DFT results

LiCeCu2P2, (11-20) film, about 8 Å thick, with La for the outermost Ce by GGA-PBEsol → computed VBM–CBM gap 0.0 eV
MnFe3Si8 in P4/mmm, As substituting for Si (site 1 of 4), 12.5% As by r²SCAN → density of states N(E) averaged over approximately EF ± 0.4 eV 0.361 states/eV per atom, spin polarisation of the electronic states near the Fermi level -9.29 %, net μ_spin per cell 0.192 μB, maximum atom-resolved spin moment 0.644 μB
(101̄0)-oriented InSbTe₂ surface in R3̄m, #166, film thickness 5.1 Å by GGA-PBEsol → electron work function 4.4 eV
InGa₃P₂As₂ in P3m1, #156, neutral P on the As site (next to 4 Ga), 32-atom cell, chemical potentials of the pure elements by MS-B86bl (remark: doubtful: it includes the strain energy of another functional's geometry) → formation energy -0.1 eV
(112̄0)-oriented Sr₆Pt₂Au surface in P3̄1m, #162, film thickness 7.4 Å by SOGGA (remark: doubtful: it includes the strain energy of another functional's geometry) → surface formation energy 0.6 J/m²
(110)-oriented Nb₃MoRu₂ surface in P4/mmm, #123, film thickness 4.5 Å by GGA-PBEsol → computed VBM–CBM gap 0.0 eV
Ir₃Sn₄, (101̄1) slab, t ≈ 7 Å, outermost Sn atoms replaced with Si by HSE (remark: doubtful) → density of states N(E) averaged over approximately EF ± 0.2 eV 0.213 states/eV per atom
BaSrSi in Pnma, #62, neutral missing Sr atom, 24-atom cell, chemical potentials of the pure elements by r²SCAN+D3(BJ)-ATM → formation energy 2.5 eV
InSnBi in F4̄3m, #216 by GGA-PBEsol → density of states N(E) averaged over approximately EF ± 0.2 eV 0.380 states/eV per atom, average band velocity magnitude at EF 6.949 10⁵ m/s, elastic stiffness c11 45.05 GPa, elastic stiffness c12 37.65 GPa, elastic stiffness c44 -1.10 GPa
La2ScAg in P4mm by GGA-PBEsol → lowest zone-center optical phonon frequency (negative if imaginary) 59.31 1/cm
(001)-oriented Sc₂InN₃ surface in Cmcm, #63, film thickness 6.8 Å by r²SCAN+D3(BJ)-ATM → conduction band minimum below the vacuum level 2.4 eV
(001)-oriented MgY₂F₈ surface in C2/m, #12, film thickness 8.6 Å by HSE → surface formation energy 0.6 J/m²
Ba2AgO3 in Immm, Pb substituting for Ag, 20% Pb by GGA-PBEsol → density of states N(E) averaged over approximately EF ± 0.4 eV 0.126 states/eV per atom
SrCaAg₂ in P4/mmm, #123 by HSE → density of states N(E) averaged over approximately EF ± 0.2 eV 0.695 states/eV per atom, average band velocity magnitude at EF 5.624 10⁵ m/s
Hf₃TiPd₂ in P4mm, #99 by GGA-PBEsol → V/N 18 Å^3/atom
Lu₆RuO₁₂ in R3̄, #148, neutral interstitial F, calculated in a cell of 38 atoms by AM05 → density of states N(E) averaged over approximately EF ± 0.4 eV 0.255 states/eV per atom, spin polarisation of the electronic states near the Fermi level 60.62 %, net μ_spin per cell 5.027 μB, maximum atom-resolved spin moment 1.727 μB
(001)-oriented RhCo surface in P2/m, #10, film thickness 6.3 Å by DFT-LDA → net magnetization 1.0 μB/atom
GaAl₃PAs₃ in P3m1, #156, neutral P on the Ga site, calculated in a cell of 32 atoms by r²SCAN → mean outward displacement of first-shell atoms from the defect site 0.058 Å, max. displacement of host atoms 0.068 Å
Ti₃Cu₃O in Fd3̄m, #227, Bi incorporated on the Ti sublattice, 1 out of 12 by GGA-PBEsol → density of states N(E) averaged over approximately EF ± 0.4 eV 0.814 states/eV per atom
RhNi3Al4 in P4/mmm, Mn substituting for Ni (site 1 of 2), 1 in 12 by r²SCAN → substitutional energy 1.2 eV
CaBiO₂I in Cmcm, #63 by TM → average electron effective mass 0.60 m₀
H8CdC4N6S4 in P-1, neutral S interstitial, 46-atom cell, from the pure elements by rev-vdW-DF2 → formation energy 1.2 eV
(010)-oriented Y₅ZrSb₆ surface in C2/m, #12, film thickness 12.8 Å by GGA-PBEsol → electron work function 3.7 eV
Ba3Lu2O6 in I4/mmm, (101) surface, 8.4 Å film by HSE → surface formation energy 0.7 J/m²
Ag₃Al₅ in P4mm, #99 by r²SCAN+rVV10 → density of states N(E) averaged over approximately EF ± 0.4 eV 0.287 states/eV per atom
Sc6RuP2 in P31m, Zr substituting for Sc (11-fold site), 1 in 18 by mBEEF (remark: doubtful: it includes the strain energy of another functional's geometry) → substitutional energy -0.1 eV
Na₂TlPO₄ in I4̄2m, #121 by GGA-PBEsol → average electron effective mass 0.65 m₀
TiAlIr₂Co₄ in Pmm2, #25 by GAM → net magnetization 0.7 μB/atom
Fe₄CoPd₂Ni in P4/mmm, #123, neutral interstitial N, 32-atom cell, chemical potentials of the pure elements by r²SCAN+rVV10 (remark: doubtful: it includes the strain energy of another functional's geometry) → formation energy -0.4 eV
ThFe2Si2 in I4/mmm by GGA-PBEsol → density of states N(E) averaged over approximately EF ± 0.4 eV 0.703 states/eV per atom
Ba2Mg6In in C2/m, (100) surface, 5.3 Å film by optB88-vdW → electron work function 2.7 eV
Ba₄Au₃ in R3̄m, #166 by PET-OMat-S (machine-learned potential) → elastic stiffness c44 11.55 GPa, polycrystalline Poisson's ratio ν (Hill average) 0.340, longitudinal wave speed cL in a polycrystal 2.181 km/s, aggregate shear-wave velocity VS 1.073 km/s, elastic Debye temperature θD 107.0 K